Calculated properties

Within DFT-LDA, manganese(II) chloride [C2/m] (+3% shear, axes [010] and [100]) (remark: doubtful) is found to have a directionally averaged hole effective mass (harmonic mean) of 1.931 m₀. Within GGA-PBE, Cu2GaAlSe4 [I-4] is found to have a directionally averaged hole effective mass (harmonic mean) of 0.185 m₀. Within GGA-PBE, beta-GaAlO$_{3}$ (+2.4% biaxial (010) strain at constant perpendicular cell length) (remark: doubtful) is found to have a directionally averaged hole effective mass (harmonic mean) of 5.138 m₀. Hf$_{2}$ZrO$_{6}$ [P$\bar{3}$m1] was studied in r²SCAN, where its directionally averaged hole effective mass (harmonic mean) equals 0.712 m₀. Ba2ZrSnO6 [P4/mmm] was studied in GGA-PBE (remark: doubtful), where its directionally averaged hole effective mass (harmonic mean) equals 1.259 m₀. AlNbO4 [Pbcn] was studied in r²SCAN, where its directionally averaged hole effective mass (harmonic mean) equals 1.488 m₀. Within GGA-PBEsol, ordered Zr$_{0.5}$Ti$_{0.5}$O$_{2}$ [C2/m] (-1.5% biaxial (001) strain at constant perpendicular cell length) (remark: doubtful) is found to have a directionally averaged hole effective mass (harmonic mean) of 1.980 m₀. Within PBE+D3(BJ), ordered Ge$_{1.5}$Si$_{1.5}$N$_{4}$ [R$\bar{3}$m] is found to have a directionally averaged hole effective mass (harmonic mean) of 0.834 m₀. Within DFT-LDA, α-gallium arsenate (biaxially strained by -1.5% in the (11$\bar{2}$0) plane) (remark: doubtful) is found to have a directionally averaged hole effective mass (harmonic mean) of 6.801 m₀. Within GGA-PBEsol, Mg$_{2}$GeO$_{2}$Se$_{2}$ [Cm] is found to have a directionally averaged hole effective mass (harmonic mean) of 1.256 m₀. Within r²SCAN, Li$_{8}$S$_{3}$O [Pm$\bar{3}$m] (biaxially strained by +1.5% in the (001) plane) is found to have a directionally averaged hole effective mass (harmonic mean) of 0.828 m₀. Within SCAN, a two-dimensional (2D) nanosheet of ordered InSe$_{0.75}$S$_{0.25}$ (+2.4% in-plane biaxial strain) is found to have a directionally averaged hole effective mass (harmonic mean) of 3.569 m₀. Within PW91, HfZr2O6 [C2] (-3% uniaxial strain along [001]) (remark: doubtful) is found to have a directionally averaged hole effective mass (harmonic mean) of 1.867 m₀. Within r²SCAN, ZrHf3O8 [P2/m] is found to have a directionally averaged hole effective mass (harmonic mean) of 1.892 m₀. MgZn2O3 [R3] (at 10 GPa) was studied in GGA-PBEsol, where its directionally averaged hole effective mass (harmonic mean) equals 0.735 m₀. Within r²SCAN, tetragonal calcium titanate perovskite (-2% [110] uniaxial strain) (remark: doubtful) is found to have a directionally averaged hole effective mass (harmonic mean) of 0.688 m₀.